compound & symmetry & functional & result \\
\hline
orthorhombic BaSr2TiO5 & Immm & r²SCAN & u_rms(Ba) along a at 298 K 0.109 Å; √⟨u_b²⟩ of Ba at 298 K 0.097 Å; root-mean-square displacement of barium along the c axis at 298 K 0.089 Å; u_rms(Sr) along a at 298 K 0.077 Å; √⟨u_b²⟩ of Sr at 298 K 0.075 Å; root-mean-square displacement of strontium along the c axis at 298 K 0.066 Å \\
tetragonal CrCoPt2 & P4/mmm & r²SCAN & root-mean-square displacement of chromium along the c axis at 298 K 0.060 Å; 298 K rms displacement ⟨u_⊥c²⟩^(1/2) of chromium atoms 0.070 Å; root-mean-square displacement of cobalt along the c axis at 298 K 0.064 Å; 298 K rms displacement ⟨u_⊥c²⟩^(1/2) of cobalt atoms 0.070 Å; root-mean-square displacement of platinum along the c axis at 298 K 0.067 Å; 298 K rms displacement ⟨u_⊥c²⟩^(1/2) of platinum atoms 0.057 Å \\
tetragonal MgIn2GeN4 & I-42m & r²SCAN & root-mean-square displacement of magnesium along the c axis at 298 K 0.078 Å; 298 K rms displacement ⟨u_⊥c²⟩^(1/2) of magnesium atoms 0.074 Å; root-mean-square displacement of indium along the c axis at 298 K 0.071 Å; 298 K rms displacement ⟨u_⊥c²⟩^(1/2) of indium atoms 0.067 Å; root-mean-square displacement of germanium along the c axis at 298 K 0.060 Å; 298 K rms displacement ⟨u_⊥c²⟩^(1/2) of germanium atoms 0.060 Å \\
HgCdTe2 & P-4m2 & r2SCAN+rVV10 & root-mean-square displacement of mercury along the c axis at 298 K 0.215 Å; 298 K rms displacement ⟨u_⊥c²⟩^(1/2) of mercury atoms 0.196 Å; root-mean-square displacement of cadmium along the c axis at 298 K 0.164 Å; 298 K rms displacement ⟨u_⊥c²⟩^(1/2) of cadmium atoms 0.170 Å; root-mean-square displacement of tellurium along the c axis at 298 K 0.145 Å; 298 K rms displacement ⟨u_⊥c²⟩^(1/2) of tellurium atoms 0.149 Å \\
MgRhF6 & R-3 & r²SCAN & root-mean-square displacement of magnesium along the c axis at 298 K 0.091 Å; 298 K rms displacement ⟨u_⊥c²⟩^(1/2) of magnesium atoms 0.098 Å; root-mean-square displacement of rhodium along the c axis at 298 K 0.078 Å; 298 K rms displacement ⟨u_⊥c²⟩^(1/2) of rhodium atoms 0.083 Å; root-mean-square displacement of fluorine along the c axis at 298 K 0.116 Å; 298 K rms displacement ⟨u_⊥c²⟩^(1/2) of fluorine atoms 0.114 Å \\
monoclinic Ca2WO5 & C2 & r²SCAN & u_rms(O) along a at 298 K 0.095 Å; √⟨u_b²⟩ of O at 298 K 0.113 Å; root-mean-square displacement of oxygen along the c axis at 298 K 0.094 Å \\
orthorhombic Y3ScO6 & Cmc2_1 & r²SCAN & u_rms(O) along a at 298 K 0.086 Å; √⟨u_b²⟩ of O at 298 K 0.079 Å; root-mean-square displacement of oxygen along the c axis at 298 K 0.076 Å \\
MgCoGaO4 & P4122 & r2SCAN+U & root-mean-square displacement of magnesium along the c axis at 298 K 0.065 Å; 298 K rms displacement ⟨u_⊥c²⟩^(1/2) of magnesium atoms 0.064 Å; root-mean-square displacement of cobalt along the c axis at 298 K 0.049 Å; 298 K rms displacement ⟨u_⊥c²⟩^(1/2) of cobalt atoms 0.049 Å; root-mean-square displacement of gallium along the c axis at 298 K 0.057 Å; 298 K rms displacement ⟨u_⊥c²⟩^(1/2) of gallium atoms 0.056 Å \\
LiIn(CN2)2 & Pbcn & r²SCAN & u_rms(C) along a at 298 K 0.087 Å; √⟨u_b²⟩ of C at 298 K 0.101 Å; root-mean-square displacement of carbon along the c axis at 298 K 0.099 Å; u_rms(N) along a at 298 K 0.090 Å; √⟨u_b²⟩ of N at 298 K 0.124 Å; root-mean-square displacement of nitrogen along the c axis at 298 K 0.123 Å \\
hexagonal Y2AgAuO4 & P-6m2 & r²SCAN & root-mean-square displacement of oxygen along the c axis at 298 K 0.086 Å; 298 K rms displacement ⟨u_⊥c²⟩^(1/2) of oxygen atoms 0.092 Å \\
monoclinic BaHf2O5 & C2/m & r²SCAN & u_rms(Ba) along a at 298 K 0.132 Å; √⟨u_b²⟩ of Ba at 298 K 0.078 Å; root-mean-square displacement of barium along the c axis at 298 K 0.096 Å; u_rms(Hf) along a at 298 K 0.063 Å; √⟨u_b²⟩ of Hf at 298 K 0.056 Å; root-mean-square displacement of hafnium along the c axis at 298 K 0.068 Å \\
orthorhombic SrCaCdP2 & Cmc2_1 & r2SCAN+rVV10 & u_rms(Cd) along a at 298 K 0.088 Å; √⟨u_b²⟩ of Cd at 298 K 0.098 Å; root-mean-square displacement of cadmium along the c axis at 298 K 0.109 Å; u_rms(P) along a at 298 K 0.083 Å; √⟨u_b²⟩ of P at 298 K 0.089 Å; root-mean-square displacement of phosphorus along the c axis at 298 K 0.107 Å \\